Simulation summary

C14H20MnN2O10 (space group P-1) by r2SCAN+D3(BJ) → Voigt–Reuss–Hill shear modulus 8.64 GPa, E_Hill 22.63 GPa, largest local spin magnetic moment μ_spin 4.426 μB, Voigt-Reuss-Hill Poisson ratio ν_VRH 0.310
orthorhombic Hg₂SSe₂Zn (space group Cmc2₁, No. 36) by PBEsol → Voigt–Reuss–Hill shear modulus 18.40 GPa, E_Hill 49.96 GPa, Voigt-Reuss-Hill Poisson ratio ν_VRH 0.357, longitudinal acoustic velocity (polycrystalline average) 3.402 km s⁻¹, v_t (polycrystal) 1.602 km s⁻¹, θ_D^el 182.7 K
orthorhombic AsNbV₂ (space group Cmcm, No. 63) by PET-MAD-S 1.6 (machine-learned potential) → Voigt–Reuss–Hill shear modulus 76.28 GPa, E_Hill 200.8 GPa, Voigt-Reuss-Hill Poisson ratio ν_VRH 0.316, longitudinal acoustic velocity (polycrystalline average) 6.158 km s⁻¹, v_t (polycrystal) 3.193 km s⁻¹, θ_D^el 431.8 K
orthorhombic Ag₂Al (space group Cmcm, No. 63) by PET-OMAD-S (machine-learned potential) → Voigt–Reuss–Hill shear modulus 38.40 GPa, E_Hill 103.0 GPa, Voigt-Reuss-Hill Poisson ratio ν_VRH 0.341, longitudinal acoustic velocity (polycrystalline average) 4.361 km s⁻¹, v_t (polycrystal) 2.140 km s⁻¹, θ_D^el 283.8 K
tetragonal Hg₂Te₇Zn₅ (space group I4̄m2, No. 119) by MACE-MPA-0+D3(BJ) (machine-learned potential) → Voigt–Reuss–Hill shear modulus 17.36 GPa, E_Hill 46.56 GPa, elastic constant C11 77.21 GPa, elastic constant C12 25.90 GPa, elastic constant C13 42.45 GPa, elastic constant C33 63.00 GPa
BiAlCl6 (space group R-3) by SevenNet-0 (machine-learned potential) → Voigt–Reuss–Hill shear modulus 15.68 GPa, E_Hill 37.31 GPa, elastic constant C11 36.51 GPa, elastic constant C12 2.61 GPa, elastic constant C13 15.38 GPa, elastic constant C33 49.23 GPa
monoclinic Cd₂Mg₂Se₅Zn (space group Cm, No. 8) by MACE-MPA-0 (machine-learned potential) → Voigt–Reuss–Hill shear modulus 16.85 GPa, E_Hill 44.91 GPa, Voigt-Reuss-Hill Poisson ratio ν_VRH 0.333, longitudinal acoustic velocity (polycrystalline average) 3.899 km s⁻¹, v_t (polycrystal) 1.953 km s⁻¹, θ_D^el 215.9 K
trigonal Hg₅Se₄Te₄Zn₃ (space group P3m1, No. 156), Cm ordering, 50% unlike pairs by Stillinger-Weber (force field) → Voigt–Reuss–Hill shear modulus 20.04 GPa, E_Hill 53.42 GPa, energy difference ΔE with respect to the Cm arrangement having 58% dissimilar-atom pairs -11.06 meV/atom, Voigt-Reuss-Hill Poisson ratio ν_VRH 0.333, longitudinal acoustic velocity (polycrystalline average) 3.314 km s⁻¹, v_t (polycrystal) 1.658 km s⁻¹